At the HSE06 ΔSCF on r²SCAN+rVV10 geometries level, a surface Ti atom (bonded to 5 O; 0.1 Å below the surface's top heavy atom; one of 8 alike) of bare tetragonal SrTiO3(001), TiO2-ended (remark: its lab check passed, but had no case like this; the real surface's full reconstruction is left out; less sure for a transition metal in a compound) shows a ΔBE(Ti 2p3/2) vs. the substrate peak of -0.31 eV.

According to r²SCAN ΔSCF on r²SCAN+rVV10 geometries, a surface Ti atom (bonded to 8 Si, and to 2 N of the adsorbate; 1.8 Å below the adsorbate-free surface's top heavy atom) beside intact adsorbed N2 on clean C54-TiSi2(001) (adsorbed at a surface density of 0.64 × 10¹⁴ per cm²) (remark: its lab check passed, but had no case like this; the thin slab distorts; the surface is metastable, as it has a lower form; a bond of the surface opens) has a ΔBE(Ti 2p3/2) vs. the substrate peak of 0.83 eV, an initial-state part of BE(Ti 2p3/2) − BE(substrate Ti 2p3/2) of 1.03 eV and a relaxation contribution to the Ti 2p3/2 chemical shift with respect to the substrate peak of -0.20 eV.

According to PBEsol ΔSCF on r²SCAN+rVV10 geometries, a surface Ti atom (bonded to 3 O, and to O of the adsorbate; 0.6 Å above the adsorbate-free surface's top heavy atom) beside intact adsorbed OH on TiN(111) with a mixed O/OH termination (O:OH = 2:1) filling all sites of the next N layer (adsorbed at a surface density of 1.08 × 10¹⁴ per cm²) (remark: its lab check passed, but had no case like this; an idealized termination; at best metastable, as a reacted form is lower; a bond of the surface opens) has a ΔBE(Ti 2p3/2) vs. the substrate peak of 1.13 eV.

According to HSE06 ΔSCF on r²SCAN+rVV10 geometries, a Ti atom (in Cl2HOTi; bonded to O and 2 Cl, and to 2 O of the surface) of the adsorbed product of the step O-TiCl3* + H2O → O-TiCl2(OH)* + HCl (earlier: TiCl4 binds at O-H and loses Cl as HCl) on anatase TiO2(001) hydroxylated to 4.7 terminal OH groups/nm² (adsorbed at a surface density of 0.78 × 10¹⁴ per cm²) (remark: its lab check passed, but had no case like this; the real surface's full reconstruction is left out; the product may have lower forms; less sure, as electrons probably drifted into a level that the hole pulls down; less sure for a transition metal in a compound) has a ΔBE(Ti 2p3/2) vs. the substrate peak of -0.17 eV.